Calculated properties

| Compound | Symmetry | System | Method | Remark | Result |
|---|---|---|---|---|---|
| TaW$_{2}$MoS$_{8}$ | #25 | under uniaxial strain of +2.4% in the [100] direction, other dimensions fixed | PBE+D3(BJ) | - | mean distance to the nearest neighbour 2.415 Å; shortest distance from W to its first shell of neighbours 2.404 Å; longest distance from W to its first shell of neighbours 2.426 Å |
| WSeO$_{6}$ | #35 | at the lattice parameters of WMoO$_{6}$ | r2SCAN meta-GGA | - | mean distance to the nearest neighbour 1.708 Å; mean distance from the Se site to its 3 nearest neighbours 1.640 Å |
| ferroelectric NaNO$_{2}$ | - | under uniaxial strain of +2% in the [010] direction, other dimensions fixed | DFT (PBE) | - | mean distance to the nearest neighbour 1.593 Å; shortest distance from N to its first shell of neighbours 1.274 Å; longest distance from N to its first shell of neighbours 1.274 Å |
| Sc$_{4}$Al$_{3}$N$_{7}$ | #166 | -4.5% biaxial strain in (0001), no Poisson relaxation | r2SCAN meta-GGA | - | mean distance to the nearest neighbour 2.069 Å; shortest distance from Al to its first shell of neighbours 2.022 Å; longest distance from Al to its first shell of neighbours 2.024 Å |
| Ba$_{3}$HfZr$_{2}$O$_{9}$ | #65 | applied [100]–[001] shear of +2.4% | DFT (PBEsol) | - | mean distance to the nearest neighbour 2.254 Å; shortest distance from Hf to its first shell of neighbours 2.079 Å; longest distance from Hf to its first shell of neighbours 2.089 Å |
| ZrTeO4F2 | Pmmm | on the lattice of ZrWO4F2 | DFT (PBE) | - | mean distance to the nearest neighbour 1.943 Å; mean distance from the Te site to its 6 nearest neighbours 1.957 Å |
| RbCaBr$_{2}$I | #51 | under uniaxial strain of +2.4% in the [001] direction, other dimensions fixed | DFT (PBE) | - | mean distance to the nearest neighbour 3.097 Å; shortest distance from Rb to its first shell of neighbours 3.697 Å; longest distance from Rb to its first shell of neighbours 4.319 Å |
| AlNbTe$_{4}$ | #23 | applied [010]–[001] shear of +4.5% | rev-vdW-DF2 | - | mean distance to the nearest neighbour 2.638 Å; shortest distance from Nb to its first shell of neighbours 2.632 Å; longest distance from Nb to its first shell of neighbours 2.637 Å |
| TlMnLaMoO6 | F-43m | on the lattice of TlMgLaMoO6 | DFT (PBE) | - | mean distance to the nearest neighbour 2.140 Å; mean distance from the Mn site to its 6 nearest neighbours 2.051 Å |
| Sn$_{5}$Sb | #8 | applied [010]–[100] shear of +1.12% | DFT (PBE) | - | mean distance to the nearest neighbour 3.076 Å; shortest distance from Sn to its first shell of neighbours 3.062 Å; longest distance from Sn to its first shell of neighbours 3.248 Å |
| NiPt | #166 | at the lattice parameters of NiFe | DFT (PBE) | - | mean distance to the nearest neighbour 2.517 Å; mean distance from the Pt site to its 12 nearest neighbours 2.521 Å |
| EuO | #225 | under uniaxial strain of +1% in the [111] direction, other dimensions fixed | DFT (PBE) | - | mean distance to the nearest neighbour 2.537 Å; shortest distance from Eu to its first shell of neighbours 2.537 Å; longest distance from Eu to its first shell of neighbours 2.537 Å |
| Bi2P2Te3 | R-3m | on the lattice of Bi2P2Se3 | DFT (PBEsol) | - | mean distance to the nearest neighbour 2.851 Å; mean distance from the Te site to its first shell of neighbours 2.706 Å |
| epsilon-In$_{2}$S$_{3}$ | - | +2.4% biaxial strain in (0001), no Poisson relaxation | DFT (PBE) | - | mean distance to the nearest neighbour 2.643 Å; shortest distance from S to its first shell of neighbours 2.643 Å; longest distance from S to its first shell of neighbours 2.770 Å |
| Rb$_{4}$VS$_{4}$ | #215 | +2% biaxial strain in (110), no Poisson relaxation | DFT (PBE) | - | mean distance to the nearest neighbour 2.739 Å; shortest distance from V to its first shell of neighbours 2.253 Å; longest distance from V to its first shell of neighbours 2.253 Å |
| Rb2PbCuBr6 | Fm-3m | on the lattice of Cs2PbCuBr6 | r2SCAN meta-GGA | - | mean distance to the nearest neighbour 2.894 Å; mean distance from the Rb site to its 12 nearest neighbours 3.906 Å |
| ZrTiSi2 | Pmc21 | +2% uniaxial strain along [100], other dimensions held | DFT-LDA | - | mean distance to the nearest neighbour 2.537 Å; shortest distance from Zr to its first shell of neighbours 2.624 Å; longest distance from Zr to its first shell of neighbours 2.840 Å |
| SrZrO$_{3}$ | #221 | at the lattice parameters of SrRuO$_{3}$ | DFT (PBE) | - | mean distance to the nearest neighbour 2.146 Å; mean distance from the Zr site to its 6 nearest neighbours 1.981 Å |
| K3NbO8 | I-42m | on the lattice of Rb3NbO8 | DFT (PBE) | - | mean distance to the nearest neighbour 1.897 Å; mean distance from the K site to its first shell of neighbours 3.115 Å |
| perovskite MgGeO3 | Pnma | +3% uniaxial strain along [001], other dimensions held | DFT (PBEsol) | - | mean distance to the nearest neighbour 1.940 Å; shortest distance from Ge to its first shell of neighbours 1.899 Å; longest distance from Ge to its first shell of neighbours 1.935 Å |
| Hf$_{2}$VCN$_{2}$ | #44 | -4.5% biaxial strain in (010), no Poisson relaxation | r2SCAN meta-GGA | not the ground state; doubtful | mean distance to the nearest neighbour 2.085 Å; shortest distance from Hf to its first shell of neighbours 2.107 Å; longest distance from Hf to its first shell of neighbours 2.230 Å |
| SrHfO3 | R3m | at 10 GPa | DFT (PBEsol) | doubtful | mean distance to the nearest neighbour 2.181 Å; shortest distance from Sr to its first shell of neighbours 2.841 Å; longest distance from Sr to its first shell of neighbours 2.866 Å |
| PtFe | #221 | at the lattice parameters of CoFe | DFT (PBEsol) | - | mean distance to the nearest neighbour 2.424 Å; mean distance from the Pt site to its 8 nearest neighbours 2.424 Å |
| Pb3Sn2S2Se3 | R-3m | +3% biaxial strain in the (10-10) plane, other dimensions held | DFT (PBE) | - | mean distance to the nearest neighbour 3.028 Å; shortest distance from Sn to its first shell of neighbours 2.926 Å; longest distance from Sn to its first shell of neighbours 3.111 Å |